PBEsol predicts that CrB-type NiB (+3% biaxial strain in the (001) plane) has a maximum distance from Ni to its first-shell neighbors of 2.202 Å and a (001) out-of-plane strain of -2.788 %.